Calculated properties

According to r2SCAN on r2SCAN+rVV10 geometries, an F atom (bonded to C; accepting an H bond from O; one of 2 alike) of intact adsorbed CF2 on hydroxylated α-Al2O3(0001), with 15.3 bridging OH per nm² (coverage 0.73 per nm²) has a Bader atomic charge q(F) in the electronic ground state of -0.71 e, a final-state Bader charge of F, including the core-hole charge of 0.03 e and a Bader electron gain ΔN of the adsorbate in response to core ionization (overestimates the transferred charge) of 0.24.